First-principles data

Compound & Space group & measured & Theory & Remark & Result \\
\hline
La₅Ga₂O₂ & Ima2 & - & r2SCAN & the magnetic order is undecided & total magnetic moment per atom 0.06 μB per atom \\
LaMn₂Au₄ & I4/mmm & - & r2SCAN & - & average volume per atom 19.4 Å³/atom \\
zinc monoxide & P6₂22 & ZnO (P63mc): density 5.6 g/cm³ (pigment); ZnO (wurtzite, P63mc): cohesive energy 3.76 eV per atom & r2SCAN & - & density 6.37 g/cm³; signed distance to the hull of all other phases (positive above) 138 meV/atom; cohesive energy (E_coh) 3.63 eV atom⁻¹ \\
Ca₇Ru₂O₁₂ & R32 & - & r2SCAN & - & largest atomic magnetic moment 1.48 μB; saturation magnetization 0.00 T; energy change from FM to the most stable non-FM ordering -24 meV per magnetic atom \\